HSE06 hybrid DFT predicts that Mo3V (Fm-3m, no. 225) (at 5 GPa) has a calculated band gap of 0.0 eV.
mTASK predicts that BaLaNO (R3m, no. 160) (ε_biax = -1.6% in the (0001) plane) has a calculated band gap of 2.1 eV.
DFT-LDA predicts that HInS (Pm, no. 6) (+2% uniaxial deformation along [001]) has a calculated band gap of 1.4 eV.
HSE06 hybrid DFT predicts that HfPbRh (Pnma, no. 62) (-0.75% uniaxial deformation along [100]) has a calculated band gap of 0.0 eV.